Simulation summary

Crystal	Space group	System	Method	Result
Bi2CrIrO6	P4mm	-	SevenNet-0 (machine-learned potential)	lowest zone-center optical phonon frequency (negative if imaginary) -137.2 cm^-1
SiGe	Pmm2	-	Tersoff (force field)	lowest zone-center optical phonon frequency (negative if imaginary) 125.8 cm^-1
GeBi2Te4	-	sheet	PBEsol	lowest zone-center optical phonon frequency (negative if imaginary) 31.66 cm^-1
Pb2CGe	P3m1	-	PET-OMat-S (machine-learned potential)	lowest zone-center optical phonon frequency (negative if imaginary) -27.61 cm^-1
Ga2PN	P-4m2	-	PBE	lowest zone-center optical phonon frequency (negative if imaginary) 126.3 cm^-1
MgZnO2	P-3m1	-	rigid-ion Morse (force field)	lowest zone-center optical phonon frequency (negative if imaginary) 91.05 cm^-1
MoSSe	-	two-dimensional crystal, using the GeSSe cell parameters	PW91	lowest zone-center optical phonon frequency (negative if imaginary) 44.01 cm^-1
β-tin Si	I41/amd	+3% uniaxial strain along [110]	PBE	lowest zone-center optical phonon frequency (negative if imaginary) 132.2 cm^-1
AlCu	R-3m	uniaxial strain ∥ [0001]: -1.2%	PW91	lowest zone-center optical phonon frequency (negative if imaginary) 174.7 cm^-1
NbSiCSn	P3m1	-	PET-MAD-S 1.6 (machine-learned potential)	lowest zone-center optical phonon frequency (negative if imaginary) 64.74 cm^-1
MgB2ZrO6	R-3	-	PBEsol	lowest zone-center optical phonon frequency (negative if imaginary) 165.7 cm^-1; average high-frequency dielectric constant 3.646; directionally averaged long-wavelength refractive index 1.910; double refraction (ne − no) -0.143
WRu3	Pmmm	-	PET-OMat-S (machine-learned potential)	lowest zone-center optical phonon frequency (negative if imaginary) 79.96 cm^-1